revPBE run on rhombohedral barium titanate, under uniaxial strain of -1.6% in the [0001] direction finished: computed bandgap = 2.28 eV [experiment: unstrained BaTiO3 (perovskite, P4mm): band gap 3.3 eV (approximate)]
MACE-MPA-0 (machine-learned potential) run on SnTiSi2O8 (Pmmm) finished: average volume per atom = 9.9 Å^3/atom